With r2SCAN, we obtain for a Fe_W center in tetragonal W2N (I4_1/amd) (remark: not checked against measurements; the host's order may not be its lowest; the ideal crystal is unstable in this method) a dissolution energy of Fe with elemental bulk Fe and W as reference states of -0.18 eV.
With ωB97M-V/C-PCM//B3LYP-D4, we obtain for the breaking of the Ga-P bond in a cluster model of GaP, Ga(OH)2(H2O)-PH2, on reaction with H3PO4 in the aqueous phase (1 further explicit water, [etchant] = 1 M, path with the metal binding the incoming group first) (remark: this method missed its lab check; includes the metal's uptake of water; the metal may hold too few waters) a ΔGRC relative to isolated reactants (T = 25 °C) of -32.9 kJ mol⁻¹, a ΔG of TS1 for Ga-O bond formation at 25 °C with respect to the separate reactants of 8.9 kJ mol⁻¹, a G(first intermediate) − G(separated reactants) at 25 °C (intermediate with the bond intact and a new non-water group on the metal) of -41.7 kJ mol⁻¹, a TS2 free energy vs. free reactants (2 H transfers, 25 °C) of 17.9 kJ mol⁻¹, a free energy of intermediate 2, with the bond unbroken and a new non-aqua ligand on the metal centre, relative to the isolated reactants at 25 °C of -22.6 kJ mol⁻¹ and a relative Gibbs energy of the post-reaction complex (25 °C, separated reactants as zero) of -44.3 kJ mol⁻¹.